Calculated properties

trigonal GaAl$_2$Sb$_3$ (space group P3m1) by DFT-PBE → volume per atom 30.2 Å³/atom
rhombohedral TiTaC$_2$ (space group R-3m) by DFT-PBE → volume per atom 10.7 Å³/atom
YInGa2Al2N6 (space group Cm) by DFT-PBE → volume per atom 13.2 Å³/atom
Y9ScIn2N12 (space group C2/m) by PET-OMAD-S (machine-learned potential) → volume per atom 13.7 Å³/atom